Calculated properties

Calculations on Si replacing Al at the Σ9 (221) symmetric tilt boundary about [1-10] in CsCl-type RuAl (optimal segregation site, A = 0.80 nm² per solute atom) with r²SCAN yield a shortest Si-Ru distance from the solute of 2.27 Å, a shortest Si-Al distance from the solute of 2.75 Å, a Bader charge of the Si solute of 0.70 e and a Voronoi volume of the Si solute of 12.3 Å³. Calculations on Si at the Σ13 (31-40)[0001] STGB in hcp Ru (optimal segregation site, A = 0.83 nm² per solute atom) with r²SCAN yield a shortest Si-Ru distance from the solute of 2.38 Å, a Bader charge of the Si solute of 0.52 e and a Voronoi volume of the Si solute of 13.2 Å³.